{"formula": "(100) surface of HfF₄", "case": "reaction Hf* + 4 F* + Hacnac(g) → Hf vacancy + HfF3(acnac)(g) + HF(g) (acnac = 4-iminopent-2-en-2-olate) at a top Hf atom (originally bonded to 6 F), cell area 1.52 nm²", "xc": "ωB97M-V//r²SCAN+rVV10", "remark": "r2SCAN+rVV10 missed its lab check on which materials etch", "overall reaction energy per atom removed [eV]": 3.38}
{"formula": "fluorinated (-111) facet of m-ZrO₂ carrying 18.0 F per square nanometre", "case": "reaction Zr* + 4 F* + HBr(g) → Zr vacancy + ZrF3Br(g) + HF(g) at a top Zr atom (originally bonded to already come out onto the surface, 6.4 Å from its site, and has 6 F), on a reconstructed surface, cell area 1.33 nm²", "xc": "RPBE//r²SCAN+rVV10", "remark": "r2SCAN+rVV10 missed its lab check on which materials etch; the surface has many rebuilt forms, and lower ones may exist; the surface is metastable, as it has a lower form", "overall reaction energy per atom removed [eV]": 1.13}
{"formula": "β-ZrF4(-111)", "case": "reaction Zr* + 4 F* + 2 pyridine(g) → Zr vacancy + ZrF4(py)2(g) (py = pyridine) at a top Zr atom (originally bonded to 6 F), 1.80 nm² cell", "xc": "RPBE//r²SCAN+rVV10", "remark": "not checked against measurements", "overall reaction energy per atom removed [eV]": -0.56}
{"formula": "amorphous HfO₂ (6.7 F nm⁻²)", "case": "reaction Hf* + 4 F* + 4 SiCl4(g) → Hf vacancy + HfCl4(g) + 4 SiFCl3(g) at a top Hf atom (originally bonded to 5 F and 1 O), cell area 1.19 nm²", "xc": "r²SCAN+rVV10", "remark": "this method missed its lab check on which materials etch; one patch of a glass that a learned potential made; the surface is metastable, as it has a lower form", "overall reaction energy per atom removed [eV]": 2.90}